BeOsW [#46]; DFT (r2SCAN); net magnetization: 0.0 Bohr magnetons per atom
Ca$_4$SiO$_6$ [#167]; DFT (r2SCAN); net magnetization: 0.0 Bohr magnetons per atom
CsClF [#139]; r2SCAN+rVV10; net magnetization: 0.0 Bohr magnetons per atom
Rb2NaTlF6 [Fm-3m]; r2SCAN+rVV10; net magnetization: 0.0 Bohr magnetons per atom
Po$_2$O$_6$C [#36]; r2SCAN+rVV10; net magnetization: 0.0 Bohr magnetons per atom
Zr$_2$Ge [#140]; DFT-PBEsol; net magnetization: 0.0 Bohr magnetons per atom
HgCaBa [#107]; DFT-PBEsol; net magnetization: 0.0 Bohr magnetons per atom
AsCl3 [P212121]; r2SCAN+rVV10; net magnetization: 0.0 Bohr magnetons per atom
Mn$_2$Cs$_3$GeCl$_9$ [#38]; r2SCAN+rVV10; net magnetization: 0.0 Bohr magnetons per atom
Al$_3$Au$_2$AgOs$_2$ [#123]; DFT-PBEsol; net magnetization: 0.0 Bohr magnetons per atom
Ag$_4$SiO$_4$ [#86]; DFT (r2SCAN); net magnetization: 0.0 Bohr magnetons per atom
Tl2Se3 [C2/c]; DFT (r2SCAN); net magnetization: 0.0 Bohr magnetons per atom
MoTa$_2$H$_2$ [#15]; DFT (r2SCAN); net magnetization: 0.0 Bohr magnetons per atom
Ga$_7$In$_2$Lu$_3$O$_{18}$ [#8]; DFT (r2SCAN); net magnetization: 0.0 Bohr magnetons per atom
PbNiLa [#194]; DFT (r2SCAN); net magnetization: 0.2 Bohr magnetons per atom
CuTeSeCl [P21/c]; r2SCAN+D4; net magnetization: 0.0 Bohr magnetons per atom